Within PET-OMAD-S+D3(BJ) (machine-learned potential), ordered In₀.₂₅Ga₀.₇₅Sb in Amm2 is found to have a Hill-averaged shear modulus GH of 24.30 GPa, a Hill Young's modulus EH of 62.61 GPa, a ν (Hill average) of 0.288, a hardness (Vickers, empirical estimate) of 3.670 GPa, a longitudinal sound velocity vl (polycrystalline) of 3.747 km/s and a shear sound speed (polycrystalline) of 2.044 km/s.

Within EAM (force field), Mg2Pt5Cu in I4/mmm is found to have a Hill-averaged shear modulus GH of 55.96 GPa, a Hill Young's modulus EH of 153.4 GPa, an elastic modulus C11 of 325.2 GPa, an elastic modulus C12 of 136.3 GPa, an elastic modulus C13 of 173.5 GPa and an elastic modulus C33 of 204.6 GPa.

Within vdW-DF2, CuAu-type copper indium sulfide is found to have a Hill-averaged shear modulus GH of 21.93 GPa, a Hill Young's modulus EH of 57.57 GPa, an energy relative to the I4̄2d phase of 1.73 meV per atom, a ν (Hill average) of 0.313, a longitudinal sound velocity vl (polycrystalline) of 4.361 km/s and a shear sound speed (polycrystalline) of 2.277 km/s.

Within PET-OMat-S (machine-learned potential), BaCaMg in I4mm is found to have a Hill-averaged shear modulus GH of 8.79 GPa, a Hill Young's modulus EH of 21.96 GPa, an elastic modulus C11 of 21.74 GPa, an elastic modulus C12 of 9.45 GPa, an elastic modulus C13 of 12.08 GPa and an elastic modulus C33 of 20.96 GPa.

Within PET-OMat-S+D3(BJ) (machine-learned potential), LuAlBr₂Cl₄ in P1 is found to have a Hill-averaged shear modulus GH of 8.27 GPa, a Hill Young's modulus EH of 21.33 GPa, a highest Γ-point phonon frequency of the simulation cell of 348.9 cm-1, an alloy formation enthalpy from the C2 parent compounds LuAlCl₆ and LuAlBr₆ of 1.874 meV per atom and a ν (Hill average) of 0.289.

Within rVV10, Pt₃S₄TeSe in Cm is found to have a Hill-averaged shear modulus GH of 28.27 GPa, a Hill Young's modulus EH of 70.64 GPa, a highest Γ-point phonon frequency of the simulation cell of 305.6 cm-1, an alloy formation enthalpy from the C2/m parent compounds Pt₃S₄Te₂ and Pt₃S₄Se₂ of 2.419 meV per atom, a ν (Hill average) of 0.249 and a longitudinal sound velocity vl (polycrystalline) of 3.251 km/s.

Within SevenNet-l3i5 (machine-learned potential), CsRbLi₂S₂ in P4mm is found to have a Hill-averaged shear modulus GH of 12.73 GPa, a Hill Young's modulus EH of 31.62 GPa, an elastic modulus C11 of 44.63 GPa, an elastic modulus C12 of 10.62 GPa, an elastic modulus C13 of 14.42 GPa and an elastic modulus C33 of 22.95 GPa.

Ba₄HfSnO₈ in Cmmm was studied in PET-MAD-S 1.6 (machine-learned potential), where its Hill-averaged shear modulus GH equals 62.21 GPa, its Hill Young's modulus EH equals 157.4 GPa, its highest Γ-point phonon frequency of the simulation cell equals 759.9 cm-1, its alloy formation enthalpy from the I4/mmm parent compounds Ba₂SnO₄ and Ba₂HfO₄ equals -6.667 meV per atom, its ν (Hill average) equals 0.265 and its longitudinal sound velocity vl (polycrystalline) equals 5.278 km/s.

Within DFT (PBEsol), Zn₆S₂Se₃Te in P3m1 is found to have a Hill-averaged shear modulus GH of 28.58 GPa, a Hill Young's modulus EH of 74.77 GPa, an elastic modulus C11 of 105.0 GPa, an elastic modulus C12 of 48.16 GPa and an elastic modulus C13 of 37.87 GPa.

Cd4HgSe2Te3 in Imm2 was studied in DFT (PBEsol), where its Hill-averaged shear modulus GH equals 14.35 GPa, its Hill Young's modulus EH equals 38.94 GPa, its ν (Hill average) equals 0.357, its longitudinal sound velocity vl (polycrystalline) equals 3.213 km/s, its shear sound speed (polycrystalline) equals 1.516 km/s and its elastic-constant Debye temperature TD equals 160.5 K.

Within PET-OMat-S (machine-learned potential), Ca₂CdSeO₆ in R3̄ is found to have a Hill-averaged shear modulus GH of 41.66 GPa, a Hill Young's modulus EH of 111.2 GPa, a ν (Hill average) of 0.335, a longitudinal sound velocity vl (polycrystalline) of 5.883 km/s, a shear sound speed (polycrystalline) of 2.932 km/s and an elastic-constant Debye temperature TD of 420.9 K.

Li2BaSe2 in P-3m1 was studied in PET-OMat-S (machine-learned potential), where its Hill-averaged shear modulus GH equals 21.23 GPa, its Hill Young's modulus EH equals 52.50 GPa, its elastic modulus C11 equals 55.30 GPa, its elastic modulus C12 equals 17.61 GPa, its elastic modulus C13 equals 21.20 GPa and its elastic modulus C33 equals 70.85 GPa.

MgHfBi in P4/nmm was studied in PET-OMat-S (machine-learned potential), where its Hill-averaged shear modulus GH equals 22.88 GPa, its Hill Young's modulus EH equals 60.93 GPa, its elastic modulus C11 equals 94.45 GPa, its elastic modulus C12 equals 66.89 GPa, its elastic modulus C13 equals 25.51 GPa and its elastic modulus C33 equals 119.5 GPa.

Within MACE-MPA-0 (machine-learned potential), BaSr₂As₂ in P3̄m1 is found to have a Hill-averaged shear modulus GH of 16.22 GPa, a Hill Young's modulus EH of 41.56 GPa, an elastic modulus C11 of 55.53 GPa, an elastic modulus C12 of 26.12 GPa, an elastic modulus C13 of 23.72 GPa and an elastic modulus C33 of 35.31 GPa.

Within PET-OMat-S (machine-learned potential), Zn5Al2S8 in I-4m2 is found to have a Hill-averaged shear modulus GH of 31.14 GPa, a Hill Young's modulus EH of 79.04 GPa, an elastic modulus C11 of 102.8 GPa, an elastic modulus C12 of 23.24 GPa, an elastic modulus C13 of 45.14 GPa and an elastic modulus C33 of 81.36 GPa.

Within DFT (r2SCAN), Ca₂V₂O₇ (calcium pyrovanadate) in C2/m is found to have a Hill-averaged shear modulus GH of 31.88 GPa, a Hill Young's modulus EH of 84.36 GPa, a ν (Hill average) of 0.323, a longitudinal sound velocity vl (polycrystalline) of 6.382 km/s and a shear sound speed (polycrystalline) of 3.262 km/s.

Ag2ScAlO4 in P-3m1 (1 + 1 superlattice) was studied in PET-OMat-S+D3(BJ) (machine-learned potential), where its Hill-averaged shear modulus GH equals 41.75 GPa, its Hill Young's modulus EH equals 113.8 GPa, its highest Γ-point phonon frequency of the simulation cell equals 701.3 cm-1 and its ν (Hill average) equals 0.363.

Within SevenNet-0+D3(BJ) (machine-learned potential), AgAlP₂Se₅S in P1 is found to have a Hill-averaged shear modulus GH of 9.66 GPa, a Hill Young's modulus EH of 25.66 GPa and a ν (Hill average) of 0.328.

Cu3AuSn4Sb4 in P-43m was studied in hybrid DFT (HSE06), where its Hill-averaged shear modulus GH equals 15.23 GPa, its Hill Young's modulus EH equals 42.51 GPa, its alloy formation enthalpy from the F4̄3m parent compounds AuSnSb and CuSnSb equals 9.161 meV per atom and its ν (Hill average) equals 0.396.

Within SOGGA, KLiZnTe2 in I-4m2 is found to have a Hill-averaged shear modulus GH of 11.96 GPa, a Hill Young's modulus EH of 30.85 GPa, an elastic modulus C11 of 57.90 GPa, an elastic modulus C12 of 7.56 GPa and an elastic modulus C13 of 12.59 GPa.

ordered PbS₀.₆Se₀.₄ in C2/m was studied in DFT (PBEsol), where its Hill-averaged shear modulus GH equals 31.58 GPa, its Hill Young's modulus EH equals 80.01 GPa, its ν (Hill average) equals 0.267, its longitudinal sound velocity vl (polycrystalline) equals 3.522 km/s and its shear sound speed (polycrystalline) equals 1.986 km/s.

Pb₂SnS₂Se in I4/mmm was studied in PET-MAD-S 1.6 (machine-learned potential), where its Hill-averaged shear modulus GH equals 25.24 GPa, its Hill Young's modulus EH equals 65.51 GPa, its elastic modulus C11 equals 88.88 GPa, its elastic modulus C12 equals 56.05 GPa, its elastic modulus C13 equals 17.74 GPa and its elastic modulus C33 equals 124.4 GPa.

ordered InSe₀.₂₅S₀.₇₅ in Pm was studied in SevenNet-0+D3(BJ) (machine-learned potential), where its Hill-averaged shear modulus GH equals 15.12 GPa, its Hill Young's modulus EH equals 39.96 GPa, its highest Γ-point phonon frequency of the simulation cell equals 290.2 cm-1, its alloy formation enthalpy from the R3̄m parent compounds InS and InSe equals 4.463 meV per atom and its ν (Hill average) equals 0.322.

IrCo₄ in R3̄m was studied in PET-OMat-S (machine-learned potential), where its Hill-averaged shear modulus GH equals 112.6 GPa, its Hill Young's modulus EH equals 285.8 GPa, its elastic modulus C11 equals 407.7 GPa, its elastic modulus C12 equals 134.8 GPa, its elastic modulus C13 equals 100.0 GPa and its elastic modulus C33 equals 377.8 GPa.

Within PET-MAD-S 1.6 (machine-learned potential), Sc4Pd4Ag3Au in Imm2 is found to have a Hill-averaged shear modulus GH of 39.82 GPa, a Hill Young's modulus EH of 105.8 GPa, a highest Γ-point phonon frequency of the simulation cell of 239.3 cm-1, an alloy formation enthalpy from the I4mm parent compounds ScPdAg and ScPdAu of -3.655 meV per atom, a ν (Hill average) of 0.329 and a longitudinal sound velocity vl (polycrystalline) of 4.202 km/s.

Within GFN1-xTB (tight binding), Pb₄SSe₂Te in P4/mmm is found to have a Hill-averaged shear modulus GH of 41.88 GPa, a Hill Young's modulus EH of 110.2 GPa, an elastic modulus C11 of 156.7 GPa, an elastic modulus C12 of 133.3 GPa, an elastic modulus C13 of 4.55 GPa and an elastic modulus C33 of 295.8 GPa.

Within MACE-MPA-0 (machine-learned potential), Mg2ScCu3 in P4/mmm is found to have a Hill-averaged shear modulus GH of 34.97 GPa, a Hill Young's modulus EH of 89.43 GPa, an elastic modulus C11 of 102.7 GPa, an elastic modulus C12 of 57.34 GPa, an elastic modulus C13 of 52.49 GPa and an elastic modulus C33 of 82.06 GPa.

Within PET-OMAD-S (machine-learned potential), RbLiGa₂S₄ in I4̄ is found to have a Hill-averaged shear modulus GH of 11.96 GPa, a Hill Young's modulus EH of 31.92 GPa, an elastic modulus C11 of 63.77 GPa, an elastic modulus C12 of 26.57 GPa, an elastic modulus C13 of 25.63 GPa and an elastic modulus C33 of 30.35 GPa.

Within MACE-MPA-0 (machine-learned potential), Zr₅Sn₃O₁₆ in P1 is found to have a Hill-averaged shear modulus GH of 86.47 GPa, a Hill Young's modulus EH of 227.0 GPa, a highest Γ-point phonon frequency of the simulation cell of 723.5 cm-1, an alloy formation enthalpy from the Pbca parent compounds ZrO₂ and SnO₂ of 23.60 meV per atom, a ν (Hill average) of 0.313 and a longitudinal sound velocity vl (polycrystalline) of 7.074 km/s.

MgBe₂S₃ in Cc was studied in DFT (r2SCAN), where its Hill-averaged shear modulus GH equals 43.07 GPa, its Hill Young's modulus EH equals 110.1 GPa, its ν (Hill average) equals 0.278, its longitudinal sound velocity vl (polycrystalline) equals 7.850 km/s and its shear sound speed (polycrystalline) equals 4.354 km/s.

Within PET-OMat-S (machine-learned potential), MoCo₂B₂ in I4/mmm is found to have a Hill-averaged shear modulus GH of 153.9 GPa, a Hill Young's modulus EH of 390.4 GPa, an elastic modulus C11 of 410.8 GPa, an elastic modulus C12 of 226.6 GPa, an elastic modulus C13 of 182.3 GPa and an elastic modulus C33 of 525.2 GPa.

Within MACE-MPA-0 (machine-learned potential), GdLuCo₂Si₂ in Imma is found to have a Hill-averaged shear modulus GH of 56.24 GPa, a Hill Young's modulus EH of 144.1 GPa, a highest Γ-point phonon frequency of the simulation cell of 330.4 cm-1, a ν (Hill average) of 0.281, a longitudinal sound velocity vl (polycrystalline) of 4.775 km/s and a shear sound speed (polycrystalline) of 2.637 km/s.